First-principles data

| Crystal | System | Theory | Remark | top-interface CBO shift from the stoichiometric-interface value [eV] |
|---|---|---|---|---|
| zero-bias MIM junction of FE Hf0.5Zr0.5O2(001) (Pca2_1) with Mo(110) on both sides | 8 cation planes thick, ordered alloy, bcc Mo strained to fit the film, abrupt single-domain model, polarization counted from cubic fluorite, with 1 O removed for each outermost cation at its top interface, polarized away from the top interface | PBEsol on r2SCAN+rVV10 geometries | not checked against measurements | -0.22 |